DFT results

With GGA-PBEsol, we obtain for monoclinic TiNbAl6 in C2/m an average DOS within approximately ±0.2 eV of the Fermi level of 0.328 states/eV per atom.

With r²SCAN+SOC, we obtain for hexagonal tantalum mononitride in P6_3mc (at 8 GPa) an average DOS within approximately ±0.2 eV of the Fermi level of 0.179 states/eV per atom.

With LDA, we obtain for trigonal TaNb2C3 in P-3m1 (+1.2% uniaxial strain along [0001]) an average DOS within approximately ±0.2 eV of the Fermi level of 0.340 states/eV per atom.

Calculations on orthorhombic VWN2 in Pmm2 with WC yield an average DOS within approximately ±0.2 eV of the Fermi level of 0.462 states/eV per atom.

Calculations on α-ThSi2-type LaSi2 in I41/amd with GGA-PBE yield an average DOS within approximately ±0.2 eV of the Fermi level of 0.501 states/eV per atom.

With GGA-PBE, we obtain for an isolated sheet of MoReS4 (+1% uniaxial strain in its plane, at right angles to a shortest lattice vector) an average DOS within approximately ±0.2 eV of the Fermi level of 0.558 states/eV per atom, an E_strain of 0.788 meV/atom and an in-plane uniaxial stress (+ tensile, − compressive) of 0.855 N/m.

With r²SCAN, we obtain for B2 ZnEr in Pm-3m an average DOS within approximately ±0.2 eV of the Fermi level of 1.288 states/eV per atom, a mean magnitude of the group velocity on the Fermi surface of 2.414 10⁵ m/s, a degree of spin polarisation around E_F of -46.40 % and a max. atomic spin moment m_s of 2.777 μ_B.

Calculations on cubic ZrAg in Pm-3m with rVV10 yield an average DOS within approximately ±0.2 eV of the Fermi level of 1.576 states/eV per atom, a mean magnitude of the group velocity on the Fermi surface of 2.749 10⁵ m/s and an energy relative to the P4/nmm phase of 153.3 meV/atom.

Calculations on monoclinic NiCuAl in Cm (-1.2% uniaxial strain along [001]) with GGA-PBEsol yield an average DOS within approximately ±0.2 eV of the Fermi level of 0.504 states/eV per atom.

With r²SCAN, we obtain for trigonal SnGe2Si5 in P3m1 (at 6 GPa) an average DOS within approximately ±0.2 eV of the Fermi level of 0.108 states/eV per atom.

Calculations on tetragonal Ge2SiC in P-4m2 (+2% biaxial strain in the (001) plane) with GGA-PBEsol yield an average DOS within approximately ±0.2 eV of the Fermi level of 0.069 states/eV per atom, an E_strain of 7.462 meV/atom and a mean in-plane normal stress in the tension-positive convention of 3.779 GPa.

Calculations on tetragonal BaAl4 in I4/mmm (-4.5% biaxial strain in the (100) plane) with GGA-PBE yield an average DOS within approximately ±0.2 eV of the Fermi level of 0.292 states/eV per atom, an E_strain of 36.61 meV/atom and a mean in-plane normal stress in the tension-positive convention of -5.922 GPa.

With LDA, we obtain for hexagonal ScBN2 in P-6m2 (on the lattice of AlBN2) an average DOS within approximately ±0.2 eV of the Fermi level of 0.388 states/eV per atom and a mean magnitude of the group velocity on the Fermi surface of 2.824 10⁵ m/s.

Calculations on orthorhombic Cu2AuAg in Pmm2 (+0.5% biaxial strain in the (001) plane) with PBE+D3 (remark: doubtful) yield an average DOS within approximately ±0.2 eV of the Fermi level of 0.288 states/eV per atom.

With vdW-DF2, we obtain for trigonal AgCuAl in P3m1 (-1.2% uniaxial strain along [0001]) an average DOS within approximately ±0.2 eV of the Fermi level of 0.297 states/eV per atom and a mean magnitude of the group velocity on the Fermi surface of 9.513 10⁵ m/s.

With GGA-PBE, we obtain for trigonal Nb3RuN4 in P3m1 an average DOS within approximately ±0.2 eV of the Fermi level of 0.427 states/eV per atom.